Simulation summary

Formula, System, Theory, Remark, "one third of the trace of the 29Si hyperfine tensor A, atom with the most spin, charge state -3 [MHz]"
near-interface V_Si at SiO₂/relaxed Si₀.₂₅Ge₀.₇₅(001), "2.4 angstroms inside the Si₀.₂₅Ge₀.₇₅ from interface 1, at a site with 2 Ge and 2 Si bonds", HSE06 hybrid DFT, one site in one model; the defect moves or rebonds away from this site; its rebonding leaves an atom further out short of a bond; this method missed its lab check, -415.9